{"formula": "Ir(111) with one fcc-bound O atom per four top-layer Ir atoms (2×2 periodicity)", "case": "surface Ir atom (bonded to 9 Ir, and to C of the adsorbate; 1.1 Å below the adsorbate-free surface's top heavy atom) beside reacted CF2 (split into CF (on Ir and O) and F (on Ir)), adsorption density 0.98 nm⁻²", "xc": "r2SCAN+rVV10", "remark": "other products may be lower", "shortest bond length Ir-Ir [Å]": 2.66, "longest bond length Ir-Ir [Å]": 2.78, "bond length Ir-C (to the adsorbate) [Å]": 1.98}
{"formula": "gas-phase reaction Ta(NtBu)(NMe2)3 + H2O → Ta(NtBu)(NMe2)2(OH) + HNMe2", "xc": "transition-state theory on ωB97M-V//PBE0-D3(BJ)", "remark": "not checked against measurements; the reactants first form a complex; the barrier from the reactants' complex may be much higher", "log10 of the rate per molecule in s⁻¹ under 100 Pa of the co-reactant (200 °C)": 2.8, "log10 of the rate per molecule in s⁻¹ under 100 Pa of the co-reactant (300 °C)": 2.7, "log10 of the rate per molecule in s⁻¹ under 100 Pa of the co-reactant (400 °C)": 2.7}
{"formula": "zb-AlN:Er with Er on 25% of cation sites", "case": "zero pressure, one Al₃₆Er₁₂N₄₈ SQS", "xc": "r2SCAN+rVV10", "remark": "not checked against measurements", "energy relative to the wurtzite phase [meV per formula unit]": 111.5}
{"formula": "amorphous Ga-Zn oxide (Ga:Zn = 5:1)", "case": "O atom (bonded to 3 Ga; 3.23 Å from the defect) at interstitial H (charge -1; as H on metal; nearest metals Ga at 1.6 Å, Ga at 2.1 Å, Ga at 3.0 Å, Ga at 3.1 Å and Zn at 3.3 Å)", "xc": "r2SCAN", "remark": "not checked against measurements; a learned potential made the glass; usually not the lowest form at this charge; includes a lasting rearrangement of the glass; without the cell's charged background, about 0.2 eV higher per unit of positive charge; with the core hole its sign may differ", "initial-state O 1s binding-energy shift (relative to its element's mean in the defect-free film) [eV]": -0.05, "initial-state O 1s binding-energy shift (relative to the same atom without the defect) [eV]": 0.22}
{"formula": "180° wall between polar domains on the (101̄0) plane of wurtzite CuBr", "case": "IDB* (zigzag) inversion domain wall, biaxial strain +3% normal to the polar axis", "xc": "HSE06 on r2SCAN+rVV10 geometries", "remark": "not checked against measurements; small changes of the gap are unreliable", "calculated band gap (of a single domain, on the supercell's k-mesh) [eV]": 2.17, "calculated band gap (with the walls, on the supercell's k-mesh) [eV]": 2.14, "valence band edge relative to a single domain's [eV]": -0.03, "conduction band edge relative to a single domain's [eV]": -0.05}
{"formula": "Ge", "sg": "Fd-3m", "case": "recoiling Ge atom, bonded to 4 Ge, 144-atom cell at 0 K, kicked along [0.69 1 -0.38], 54° from pointing at a bonded neighbour, on a line that passes 1.3 Å from the Ge atom 4.5 Å ahead, one trajectory after a recoil of 27.1 eV", "xc": "r2SCAN molecular dynamics", "distance of the struck atom from its site (at 669.98 fs) [Å]": 7.26}
{"formula": "antipolar orthorhombic (Pbca) Hf0.5Zr0.5O2 with Ca on 3.12% of the cation sites and compensating vacancies on 1.56% of the O sites", "case": "clamped to the polar phase's (001) plane at +1% biaxial strain, in its own lowest orientation, one quasi-random Zr16Hf15CaO63 cell", "xc": "PBEsol", "remark": "not checked against measurements", "shortest edge of the pseudocubic cell [Å]": 4.982, "middle edge of the pseudocubic cell [Å]": 5.089, "longest edge of the pseudocubic cell [Å]": 5.297}
{"formula": "bare TiN(100)", "case": "reaction RuCp2 → C10H9Ru* + H* (by C-H scission, with the H going to the surface's N; RuCp2 = bis(cyclopentadienyl)ruthenium) at a full inhibitor layer of pyridine (bound by pyridine → C5H4N* + ½ H2; 4.5 per nm²), less one molecule per cell,, 1.78 nm² cell", "xc": "r2SCAN+rVV10", "remark": "not checked against measurements; a higher saddle may lie on the way; an unconfirmed saddle; other bonds change too; the inhibitors move aside, over an unknown barrier", "transition-state energy (relative to the separated reactants) [eV]": 1.48, "activation barrier (from the adsorbed state) [eV]": 2.08, "shift of the transition-state energy by the inhibitor (inhibited less uninhibited surface, each at its best site) [eV]": 1.25}
{"formula": "rhombohedral GaInZnO₄", "sg": "R3m, no. 160", "case": "As atom occupying a Ga lattice site, ordered host, 1×10²⁰ defects per cm³ in charge state 0", "xc": "r2SCAN + T-matrix and Boltzmann transport", "remark": "this method missed its lab check; the real, disordered material conducts heat much less well; rough, as an atom is too loosely held to be harmonic", "mean phonon-defect scattering rate (0.5 THz) [ns⁻¹]": 0.078, "mean phonon-defect scattering rate (1 THz) [ns⁻¹]": 1.9, "mean phonon-defect scattering rate (1.5 THz) [ns⁻¹]": 33, "mean phonon-defect scattering rate (2 THz) [ns⁻¹]": 160, "mean phonon-defect scattering rate (3 THz) [ns⁻¹]": 68, "mean phonon-defect scattering rate (4 THz) [ns⁻¹]": 59}
{"formula": "gas-phase ion-pair formation e⁻ + SiHMeCl → SiMeCl⁺ + H⁻ + e⁻", "xc": "B2GP-PLYP-D3(BJ)//ωB97X-D3(BJ)", "remark": "not checked against measurements", "thermochemical threshold energy at 0 K [eV]": 10.38}
{"formula": "monoclinic ZrO2", "sg": "P21/c", "case": "Hg on Zr's site, net spin 1 μB at charge +1 and 0 μB at charge 0, in a metastable form at charge +1", "xc": "HSE06", "mass-weighted displacement ΔQ between the charge states (+1/0) [amu^½ Å]": 2.54, "largest displacement of an atom between the charge states (+1/0) [Å]": 0.17}
{"formula": "gaseous BrF5", "case": "name: bromine pentafluoride", "xc": "CCSD(T)//ωB97X-D3(BJ)", "remark": "not checked against measurements", "vertical ionization energy [eV]": 13.60, "adiabatic ionization energy [eV]": 13.04, "vertical electron affinity [eV]": 1.24, "adiabatic electron affinity [eV]": 3.48, "anion vertical detachment energy [eV]": 5.29}